When FeAsCl(010) surface (Pmn21) (film 22.9 angstroms in thickness) is calculated with r2SCAN meta-GGA (remark: doubtful), the theoretical smallest valence-to-conduction band gap at the same k-point is 0.524 eV.